SCAN run on CuPt-ordered InGaSb2 (space group R3m), (11-20) surface, 9.1 Å film (remark: doubtful: it includes the strain energy of another functional's geometry) finished: surface energy per unit area = 0.47 J m⁻²
PBE run on (010) orthorhombic HfTiCSi surface (space group Pmc2_1), 14.4 Å thick film finished: surface energy per unit area = 1.92 J m⁻²
PBE+D3 run on (10-10) alpha-NaFeO2-type KBiS2 surface, 3.6 Å thick film (remark: doubtful: it includes the strain energy of another functional's geometry) finished: surface energy per unit area = 0.65 J m⁻²
PBEsol run on (11-20) hexagonal Nb2CN surface (space group P-6m2), 4.5 Å thick film finished: surface energy per unit area = 3.04 J m⁻²